Simulation summary

We ran GGA-PBEsol on PrRhNiSnSb (P4/nmm, No. 129) and found that its atomic volume is 19.6 A^3/atom.